Q: What does DFT-HSE06 give for the Cu_Au defect in In3Au2Sb in P-4m2, no. 115 (1 out of 8)?
A: The substitution energy E_sub is 0.5 eV.

Q: What does DFT-PBEsol give for the Fe_Co defect in PtCoMn6 in P4/mmm, no. 123 (1 out of 4) (remark: doubtful)?
A: The substitution energy E_sub is 0.2 eV.

Q: What does DFT-HSE06 give for the As_Ge defect (site 1 of 5) in Sn5Ge5Si2 in P3m1, no. 156 (1 out of 15) (remark: doubtful: it includes the strain energy of another functional's geometry)?
A: The substitution energy E_sub is 0.4 eV.

Q: What does r2SCAN+rVV10 give for Cl substituting for Te (site 3 of 3) in GeBi4STe6 in P-3m1 (1 in 18)?
A: The substitution energy E_sub is -0.4 eV.

Task: estimate the r2SCAN+rVV10 result for the Au_Co defect in CoHfSi in Pnma, no. 62 (1 out of 8).
Answer: substitution energy E_sub 0.8 eV

Q: What does DFT-r2SCAN give for Pb substituting for Si (site 3 of 3) in Sr2Pd3ZnSi4 in C222 (1 in 12)?
A: The substitution energy E_sub is 0.2 eV.

Task: estimate the DFT (LDA) result for the Pb_Al defect in Al2In2ScN5 in Imm2, no. 44 (1 out of 10) (remark: doubtful: it includes the strain energy of another functional's geometry).
Answer: substitution energy E_sub 5.2 eV

Q: What does vdW-DF-cx give for the Y_W defect in tungsten hemiboride in I4/mcm, no. 140 (1 out of 16) (remark: doubtful: it includes the strain energy of another functional's geometry)?
A: The substitution energy E_sub is 1.8 eV.